Computed values

| formula | symmetry | system | method | result |
|---|---|---|---|---|
| MoO3 | - | sheet, +0.8% biaxial strain in its plane | PBE | average nearest-neighbor distance ⟨d<sub>NN</sub>⟩ 1.768 Å; thickness between the outermost atoms 6.319 Å; minimum first-shell coordination distance d<sub>min</sub> of Mo 1.680 Å; maximum first-shell bond length around molybdenum 2.226 Å |
| CdSnSe<sub>2</sub> | - | freestanding sheet, uniaxially strained by +3% along a shortest lattice vector, transverse dimensions unchanged | r2SCAN | average nearest-neighbor distance ⟨d<sub>NN</sub>⟩ 2.638 Å; thickness between the outermost atoms 3.310 Å; minimum first-shell coordination distance d<sub>min</sub> of Se 2.606 Å; maximum first-shell bond length around selenium 2.811 Å |
| CuO (cupric oxide) | P4<sub>2</sub>/mmc, No. 131 | (001) plane strained biaxially by +3%, remaining dimensions unchanged | PBE | average nearest-neighbor distance ⟨d<sub>NN</sub>⟩ 1.991 Å; minimum first-shell coordination distance d<sub>min</sub> of O 1.991 Å; maximum first-shell bond length around oxygen 1.991 Å |
| BaSiSb2 | P3m1 | on the lattice of EuSiSb2 | PBEsol | average nearest-neighbor distance ⟨d<sub>NN</sub>⟩ 2.676 Å; ⟨d⟩ from the Ba site to its 4 NNs 3.257 Å |
| NaMgVO4 | Cmcm | +2% uniaxial strain along [001], other dimensions held | PBEsol | average nearest-neighbor distance ⟨d<sub>NN</sub>⟩ 1.833 Å; minimum first-shell coordination distance d<sub>min</sub> of V 1.685 Å; maximum first-shell bond length around vanadium 1.751 Å |
| CuAu-ordered In<sub>0.5</sub>Ga<sub>0.5</sub>Sb | - | uniaxial [110] strain of +2%, laterally clamped | PBEsol | average nearest-neighbor distance ⟨d<sub>NN</sub>⟩ 2.726 Å; minimum first-shell coordination distance d<sub>min</sub> of Sb 2.695 Å; maximum first-shell bond length around antimony 2.818 Å |
| BAlP2 | P-4m2 | +4.5% shear strain between [110] and [001] | PBEsol | average nearest-neighbor distance ⟨d<sub>NN</sub>⟩ 2.096 Å; minimum first-shell coordination distance d<sub>min</sub> of Al 2.301 Å; maximum first-shell bond length around aluminum 2.331 Å |
| antifluorite beryllium carbide | - | uniaxial [111] strain of -2.25%, laterally clamped | r2SCAN | average nearest-neighbor distance ⟨d<sub>NN</sub>⟩ 1.827 Å; minimum first-shell coordination distance d<sub>min</sub> of Be 1.827 Å; maximum first-shell bond length around beryllium 1.867 Å |
| Ni<sub>2</sub>YbSiGe | I4mm, No. 107 | applied [100]–[001] shear of +2.25% | PBE | average nearest-neighbor distance ⟨d<sub>NN</sub>⟩ 2.459 Å; minimum first-shell coordination distance d<sub>min</sub> of Si 2.283 Å; maximum first-shell bond length around silicon 2.525 Å |
| Sn<sub>8</sub>AgAu | C222, No. 21 | (001) plane strained biaxially by +1.5%, remaining dimensions unchanged | PBEsol | average nearest-neighbor distance ⟨d<sub>NN</sub>⟩ 2.884 Å; minimum first-shell coordination distance d<sub>min</sub> of Ag 2.889 Å; maximum first-shell bond length around silver 2.919 Å |
| rhombohedral lanthanum aluminate (LaAlO3) | R-3c, rhombohedral | in the LaCrO3 lattice | PBE | average nearest-neighbor distance ⟨d<sub>NN</sub>⟩ 2.075 Å; ⟨d⟩ from the Al site to its 6 NNs 1.967 Å |
| ordered GaAs<sub>0.8</sub>Sb<sub>0.2</sub> | R3m, No. 160 | (10-10) plane strained biaxially by -3%, remaining dimensions unchanged | PBE | average nearest-neighbor distance ⟨d<sub>NN</sub>⟩ 2.448 Å; minimum first-shell coordination distance d<sub>min</sub> of As 2.421 Å; maximum first-shell bond length around arsenic 2.485 Å |